Calculated properties

AsNS₂F₆ (C2/m) | HSE06+D3(BJ) | calculated band gap Eg 3.44 eV
Ta₂Pt (P4/nmm) | DFT (PBEsol) | calculated band gap Eg 0.00 eV
Sr₂OBrI (C2/m) | HSE06 hybrid DFT | calculated minimum direct band gap 4.801 eV
ScZr₅ (P6̄2m) | PET-OMAD-S (machine-learned potential) | isotropic shear modulus μ (Hill approximation) 34.44 GPa | E_Hill 90.69 GPa | elastic tensor component C11 127.5 GPa | elastic tensor component C12 56.77 GPa | elastic tensor component C13 56.46 GPa | elastic tensor component C33 149.7 GPa
Ta3GaB3 (Imm2) | r2SCAN meta-GGA | N(E) within ~0.4 eV of EF 0.336 states/eV per atom | highest Γ-point phonon frequency of the simulation cell 705.1 cm⁻¹
CaCrMnP₂ (I4̄m2) | HSE06 hybrid DFT (remark: doubtful: it relaxed to a cell whose proportions differ from the given one's by over 8%; without LO-TO splitting) | highest-frequency Γ mode without LO–TO splitting 332 cm⁻¹
Y₂VBiO₈ (I4̄m2) | r2SCAN meta-GGA (remark: without LO-TO splitting) | highest-frequency Γ mode without LO–TO splitting 878 cm⁻¹
Cu2MnTiS2Se2 (Fmm2) | r2SCAN meta-GGA (remark: not the ground state) | min. optical phonon freq. at Γ (imag. as negative) 56.07 cm⁻¹